- hexagonal MgZr3C2(10-11) (space group P63/mmc), top layer Zr (out of MgZrC), then C, Mg (out of MgZrC), Zr, Zr, ZrC (out of MgZrC) and C: r2SCAN meta-GGA E_vac − EF 3.2 eV
- NiPt3Si4 (space group P21/m), (10-1) surface, ending in PtSi over Ni: r2SCAN meta-GGA E_vac − EF 5.1 eV
- gamma-TiAl (space group P4/mmm), (001) surface, ending in Al over Ti: r2SCAN meta-GGA E_vac − EF 4.1 eV
- orthorhombic PdAg2S(110) (space group Cmcm), top layer Ag, then S, Ag and 2 Pd: r2SCAN meta-GGA E_vac − EF 4.2 eV
- trigonal Ti6O(0001) (space group P-31m), top layer 3 Ti, then 3 Ti: r2SCAN meta-GGA E_vac − EF 4.5 eV
- orthorhombic Y6MgIn5(010) (space group Cmmm), top layer Y2In, then In: r2SCAN meta-GGA E_vac − EF 3.6 eV
- monoclinic Y4CuTe2Se(001) (space group P2/m), top layer half a layer of Te, then 2 Y: r2SCAN+rVV10 E_vac − EF 4.7 eV
- hexagonal La2PdAs2(10-10) (space group P63/mmc), top layer As (out of La2As), then 2 La (out of La2As) and Pd2As2: r2SCAN+rVV10 E_vac − EF 3.6 eV
- orthorhombic Cu7Ag(011) (space group Pmmm), top layer Cu, then Cu, Cu, Cu and Ag: r2SCAN meta-GGA E_vac − EF 4.4 eV
- tetragonal Ca4ScZn5(001) (space group P4/mmm), top layer Zn, then Ca, Zn, Ca and Zn: r2SCAN meta-GGA E_vac − EF 3.9 eV
- orthorhombic Sr10Al4Si6O(011) (space group Immm), top layer SrO, then Si: r2SCAN meta-GGA E_vac − EF 2.5 eV
- orthorhombic Au2Al(210) (space group Pnma), top layer Au4Al2, then Au2Al: r2SCAN meta-GGA E_vac − EF 4.8 eV
- cubic TaV4W(311) (space group F-43m), top layer V, then W: r2SCAN meta-GGA E_vac − EF 4.1 eV
- tetragonal MnCu3(101) (space group I4/mmm), top layer half a layer of Cu, then Cu and Mn: r2SCAN meta-GGA E_vac − EF 4.4 eV
- tetragonal Y4TaN5(110) (space group I4), top layer N, then Y: r2SCAN meta-GGA E_vac − EF 2.0 eV
- tetragonal TbCo2B2(103) (space group I4/mmm), top layer Co, then TbB2: r2SCAN meta-GGA E_vac − EF 3.9 eV
- tetragonal Y4Ag3Au(104) (space group P4/mmm), top layer Y4Ag3Au, then Y4Ag3Au: r2SCAN meta-GGA E_vac − EF 3.3 eV
- cubic dizirconium carbide(111), top layer 4 Zr, then 3 C: r2SCAN meta-GGA E_vac − EF 4.5 eV
- hexagonal TbAuIn(11-21) (space group P-62m), top layer AuIn, then Tb: r2SCAN meta-GGA E_vac − EF 4.1 eV
- cubic BaLaRh4(110) (space group F-43m), top layer BaLaRh2, then 2 Rh: r2SCAN meta-GGA E_vac − EF 2.4 eV
- orthorhombic ZrPdSi(100) (space group Pnma), top layer Zr, then Pd: r2SCAN meta-GGA E_vac − EF 2.7 eV
- cubic ScCo3C(100) (space group Pm-3m), top layer ScCo, then Co2C: r2SCAN meta-GGA E_vac − EF 4.4 eV
- rhombohedral ScIr3Si7(0001) (space group R-3c), top layer 3 Si, then Ir3Si: r2SCAN meta-GGA E_vac − EF 5.1 eV
- Sc2VIr5B2 (space group P4/mbm), (110) surface, ending in ScIr2 over B: r2SCAN meta-GGA E_vac − EF 4.5 eV
- tetragonal ScMgGa2(110) (space group P4/mmm), top layer 2 Ga, then ScMg: r2SCAN meta-GGA E_vac − EF 4.4 eV
- orthorhombic LaPd4Sb(110) (space group Cmmm), top layer half a layer of PdSb, then Pd: r2SCAN meta-GGA E_vac − EF 4.7 eV
- cubic Y12Ni6Pb(110) (space group Im-3), top layer half a layer of Pb, then YNi: r2SCAN meta-GGA E_vac − EF 3.5 eV
- monoclinic calcium ferrate(IV) (space group P21/c), (010) surface, top layer 2 O, then Ca: r2SCAN meta-GGA E_vac − EF 5.8 eV
- orthorhombic SrNiIn4(100) (space group Cmcm), top layer SrNiIn4, then SrNiIn4: r2SCAN meta-GGA E_vac − EF 3.8 eV
- cubic Zr3Zn3N(111) (space group Fd-3m), top layer 3 Zn, then 3 Zr: r2SCAN meta-GGA E_vac − EF 4.0 eV
- Mn3CrS6 (space group R-3), (11-26) surface, ending in 2 S over S: r2SCAN meta-GGA E_vac − EF 5.3 eV
- tetragonal SrCu2GeSi(001) (space group I4mm), top layer Sr, then Si: r2SCAN meta-GGA E_vac − EF 2.5 eV